CaPt5As (R-3) / RPBE / adsorption energy of H less that of O by RPBE: -1.24 eV